r²SCAN run on tetragonal FeGa5 [I4/mcm], gallium-site silicon (2-fold site), 1 out of 20 finished: N(E) within ~0.4 eV of EF = 0.453 states/eV per atom, electron spin polarization in an energy window around EF = -39.64 %, largest on-site spin moment = 1.361 Bohr magnetons
LDA run on Sr2Cu [I4/mcm], Ni substituting for Cu, 1 in 8 finished: N(E) within ~0.4 eV of EF = 0.795 states/eV per atom
LDA run on orthorhombic Nb2Al3 [Fdd2] finished: N(E) within ~0.4 eV of EF = 0.557 states/eV per atom
AM05 run on orthorhombic SrCu2O3 [Cmmm], oxygen-site nitrogen (3-fold site), 1 out of 18 finished: N(E) within ~0.4 eV of EF = 0.364 states/eV per atom